Computed values

With HSE06, we obtain for a (V_N + 2H) defect near the interface of Al₂O₃ with the Al₀.₂₅Ga₀.₇₅N(0001) substrate (1.5 Å into the Al0.25Ga0.75N from interface 1, the Ga face, (0001), of Al0.25Ga0.75N against Al2O3) (remark: one site in one model; the defect moves or rebonds away from this site; includes a wider rearrangement of the stack; a lower state of another sort isn't counted; an unsure charge correction; the passivant doesn't stay bonded at the defect; its depth differs with its charge; not checked against measurements) a binding energy (positive if bound) relative to 2 separate atoms of interstitial H 5.0 Å into the Al0.25Ga0.75N (Fermi level at the VBM of Al0.25Ga0.75N) of 1.24 eV.